Computed values

- AgAl2 [P-3m1]: r²SCAN Ag-site Vzz -2.12 ×10²¹ V/m², EFG asymmetry parameter η at the Ag site 0.00, Al-site Vzz -1.12 ×10²¹ V/m², EFG asymmetry parameter η at the Al site 0.00, magnitude of CQ(Al) 3.97 MHz, highest Al NQR frequency 1.19 MHz
- La₂Fe₂Ge₂N [C2/m, #12]: r²SCAN Ge-site Vzz 8.11 ×10²¹ V/m², EFG asymmetry parameter η at the Ge site 0.15, magnitude of CQ(Ge) 38.4 MHz, highest Ge NQR frequency 6.40 MHz, N-site Vzz -0.82 ×10²¹ V/m², EFG asymmetry parameter η at the N site 0.27
- BaAuZn₂ [R3m, #160]: r²SCAN Ba-site Vzz -14.4 ×10²¹ V/m², EFG asymmetry parameter η at the Ba site 0.00, magnitude of CQ(Ba) 82.1 MHz, highest Ba NQR frequency 41.0 MHz
- Hg₃GeS₂F₆ [P3̄m1, #164]: r2SCAN+rVV10 Ge-site Vzz 0.80 ×10²¹ V/m², EFG asymmetry parameter η at the Ge site 0.00, magnitude of CQ(Ge) 3.77 MHz, highest Ge NQR frequency 0.629 MHz, S-site Vzz -7.03 ×10²¹ V/m², EFG asymmetry parameter η at the S site 0.00
- GaPO2S2 [C2]: r²SCAN Ga-site Vzz -5.61 ×10²¹ V/m², EFG asymmetry parameter η at the Ga site 0.93, magnitude of CQ(Ga) 23.2 MHz, highest Ga NQR frequency 13.2 MHz, P-site Vzz 1.18 ×10²¹ V/m², EFG asymmetry parameter η at the P site 0.17
- Sr₆CdHf(BO₃)₆ [R3̄, #148]: r²SCAN Sr-site Vzz 6.20 ×10²¹ V/m², EFG asymmetry parameter η at the Sr site 0.96, magnitude of CQ(Sr) 45.7 MHz, highest Sr NQR frequency 7.02 MHz, Cd-site Vzz -2.86 ×10²¹ V/m², EFG asymmetry parameter η at the Cd site 0.00
- TiAgIn [Cmcm, #63]: r²SCAN In-site Vzz -11.2 ×10²¹ V/m², EFG asymmetry parameter η at the In site 0.83, magnitude of CQ(In) 208 MHz, highest In NQR frequency 32.7 MHz
- CaRhAl5 [P4/mmm]: r²SCAN Ca-site Vzz 0.00 ×10²¹ V/m², Rh-site Vzz -0.84 ×10²¹ V/m², EFG asymmetry parameter η at the Rh site 0.00
- TaRu₂P [Cmcm, #63]: r²SCAN Ta-site Vzz -3.61 ×10²¹ V/m², EFG asymmetry parameter η at the Ta site 0.92, magnitude of CQ(Ta) 277 MHz, highest Ta NQR frequency 54.0 MHz, Ru-site Vzz -3.80 ×10²¹ V/m², EFG asymmetry parameter η at the Ru site 0.26
- W₃MnIr₄ [I4/mmm, #139]: r²SCAN Mn-site Vzz 4.22 ×10²¹ V/m², EFG asymmetry parameter η at the Mn site 0.11, magnitude of CQ(Mn) 33.6 MHz, highest Mn NQR frequency 10.1 MHz
- V₂Ni₆Pd [C2/m, #12]: r²SCAN V-site Vzz 1.19 ×10²¹ V/m², EFG asymmetry parameter η at the V site 0.01, magnitude of CQ(V) 1.49 MHz, highest V NQR frequency 0.320 MHz, Pd-site Vzz -10.3 ×10²¹ V/m², EFG asymmetry parameter η at the Pd site 0.24
- YPd₂P₂ [P4/nmm, #129]: r²SCAN Y-site Vzz -1.17 ×10²¹ V/m², EFG asymmetry parameter η at the Y site 0.00
- Sc₁₁In₉Ga₄ [Cmmm, #65]: r²SCAN Ga-site Vzz 0.58 ×10²¹ V/m², EFG asymmetry parameter η at the Ga site 0.01, magnitude of CQ(Ga) 2.41 MHz, highest Ga NQR frequency 1.20 MHz
- C₂H₂Cl₂Cu₂N₃ [Pnna, #52]: r2SCAN+rVV10 Cl-site Vzz 7.75 ×10²¹ V/m², EFG asymmetry parameter η at the Cl site 0.76, magnitude of CQ(Cl) 15.3 MHz, highest Cl NQR frequency 8.36 MHz
- ordered HfTe₁.₅Se₀.₅ [P3̄m1, #164]: r2SCAN+rVV10 Te-site Vzz -1.75 ×10²¹ V/m², EFG asymmetry parameter η at the Te site 0.44, Se-site Vzz -2.56 ×10²¹ V/m², EFG asymmetry parameter η at the Se site 0.00
- YNi₂Sn [P6₃/mmc, #194]: r²SCAN Y-site Vzz -3.86 ×10²¹ V/m², EFG asymmetry parameter η at the Y site 0.00, Ni-site Vzz -1.65 ×10²¹ V/m², EFG asymmetry parameter η at the Ni site 0.00, magnitude of CQ(Ni) 6.48 MHz, highest Ni NQR frequency 3.24 MHz